Calculated properties

Formula	Method	VBO (film relative to the substrate) [eV]	CBO (film relative to the substrate) [eV]
AlP(100) grown on Sr<sub>2</sub>Sn(001)	r2SCAN+rVV10 with HSE06 band edges	-1.62	0.122